With DFT-r2SCAN, we obtain for LaAl2N3 (space group Cmc21) a net magnetic moment μ of 0.00 μB per atom. Calculations on thionyl fluoride (space group Pmn2<sub>1</sub>) with r²SCAN+rVV10 yield a ΔH<sub>f</sub> of -1.64 eV atom⁻¹. With DFT-PBEsol, we obtain for La<sub>2</sub>Y (space group Cmcm) a ΔH<sub>f</sub> of -0.01 eV atom⁻¹. Calculations on a LiLa<sub>2</sub>Mg<sub>3</sub>(01-12) slab (space group R-3m) with DFT-r2SCAN yield a surface energy γ of 0.85 J/m2.